Computed values

compound; symmetry; system; method; remark; effective mass of electrons [m_0]
monoclinic ordered AlP0.5As0.5; Cm; -; AM05; doubtful; 0.32
orthorhombic silicon disulfide; -; under biaxial strain of +2.4% in the (001) plane, other dimensions fixed; r2SCAN+D4; -; 0.88
orthorhombic AlB3N4; Imm2; P = 1 GPa; PBE+D3(BJ); doubtful; 0.89
monoclinic GeHf2N4; Pm; -; DFT (PBE); doubtful; 0.41
rhombohedral Li2TaNbO6; R-3; -3.6% [0001] uniaxial strain, lateral dimensions fixed; rSCAN; -; 0.67
monoclinic Ga3P2As; Cm; -; DFT-LDA; -; 0.16
orthorhombic ordered SnS0.5Se0.5; Pmn2_1; +1% [001] uniaxial strain, lateral dimensions fixed; vdW-DF-C09; -; 0.18
monoclinic SnSi5C6; C2; +1.6% isotropic strain within the (100) plane; DFT (r2SCAN); -; 0.29